r2SCAN+rVV10 with HSE06 band edges gives the ZrO2(210) [Pca21]/ZnO(11-20) [P63mc] interface an Ev(ZrO2) - Ev(ZnO) of -0.18 eV and an Ec(ZrO2) - Ec(ZnO) of 2.80 eV.